First-principles data

crystal	symmetry	system	method	EA [eV]
diamond cubic Si	Fd-3m	(110) surface, 9.7 Å film, hydrogen-capped	PBEsol	3.72
In2PSb (11-20) surface	P3m1	t_film = 17.8 Å	HSE06+D3(BJ)	4.19
SnSi2Ge3 (010) surface	Imm2	H-capped slab of thickness 18.2 Å	r2SCAN	3.53
In2CTe (11-20) surface	R3m	t_film = 4.0 Å	PBE	3.98